optB88-vdW//r²SCAN+rVV10 run on amorphous SiO2 with 4.1 OH/nm², reaction [C2H3O2]* + MoCl5 → Cl* + [C2H3O2]MoCl4 at a full inhibitor layer of acetic acid (bound by AcOH + OH* → C2H3O2* + H2O; 3.4 per nm²), less one molecule per cell,, 1.45 nm² periodic slab model (remark: not checked against measurements; one patch of a glass that a learned potential made; the slab has a lower form) finished: reaction energy from the separated reactants to the adsorbed products = -0.97 eV, overall reaction energy, separated reactants to separated products = 0.04 eV
optB88-vdW//r²SCAN+rVV10 run on bare (110) face of molybdenum, reaction MoO2Cl2 → MoO2Cl* + Cl* at a full inhibitor layer of chlorotrimethylsilane (bound by SiMe3Cl → SiC3H9* + Cl*; 2.0 per nm²), 1.54 nm² periodic slab model (remark: not checked against measurements; the inhibitors move aside, over an unknown barrier) finished: reaction energy from the separated reactants to the adsorbed products = -3.93 eV
r²SCAN+rVV10//rev-vdW-DF2 run on reaction Mo((CH3)3CN)2(N(CH3)2)2* → Mo(CH3C(CH2)(CH3)N)((CH3)3CN)(N(CH3)2)2* + H* on Si-terminated hexagonal MoSi2(10-11) (remark: this method puts whole depositions too far uphill) finished: reaction energy E_rxn, non-interacting separate adsorbates = -0.79 eV
r²SCAN+rVV10//rev-vdW-DF2 run on *CH3NC → *CH2NC + *H over W(110) (remark: not checked against measurements) finished: reaction energy E_rxn, non-interacting separate adsorbates = -0.05 eV
r²SCAN+rVV10 run on a-Si3N4 with 4.3 NH2/nm² and 4.3 NH/nm², reaction N-H* + MoO2(acac)2 → N-MoO2(acac)* + Hacac (MoO2(acac)2 = bis(acetylacetonato)dioxomolybdenum), 2.33 nm² periodic slab model (remark: not checked against measurements; its edge-sharing tetrahedra may be unusually reactive; one patch of a glass that a learned potential made; the slab has a lower form) finished: reaction energy from the separated reactants to the adsorbed products = -0.83 eV, overall reaction energy, separated reactants to separated products = -0.03 eV, by-product desorption energy = 0.81 eV
r²SCAN+rVV10 run on hydroxylated monoclinic ZrO2(-111) facet bearing 4.5 bridging OH groups per square nanometer, reaction Mo(CO)6 → Mo(CO)5* + CO, 1.33 nm² periodic slab model (remark: not checked against measurements) finished: reaction energy from the separated reactants to the adsorbed products = -0.34 eV, overall reaction energy, separated reactants to separated products = -0.08 eV, by-product desorption energy = 0.27 eV
r²SCAN+rVV10//rev-vdW-DF2 run on the reaction Ta(CO)3* → Ta(CO)2* + CO* on Si-terminated TaSi2(10-12) (remark: this method puts whole depositions too far uphill) finished: reaction energy E_rxn, non-interacting separate adsorbates = 0.00 eV
optB88-vdW//rev-vdW-DF2 run on *CH3CH2I → *CH3CHI + *H over Ru(0001) (remark: not checked against measurements) finished: reaction energy E_rxn, non-interacting separate adsorbates = 1.64 eV